{"compound": "uncovered (110) face of tungsten", "system": "surface W atom (bonded to 10 W, and to F of the adsorbate; level with the adsorbate-free surface's top heavy atom; one of 4 alike) beside intact adsorbed MoF6, coverage 0.88 per nm²", "method": "PBEsol ΔSCF on r2SCAN+rVV10 geometries", "remark": "its lab check passed, but had no case like this; partly dissociated, with a bond stretched by over 18%; at best metastable, as a reacted form is lower", "binding energy E_b of the tungsten 4f7/2 level with respect to the Fermi energy after calibration to one experimental line [eV]": 31.45, "XPS chemical shift of W 4f7/2 from the substrate component [eV]": 0.06}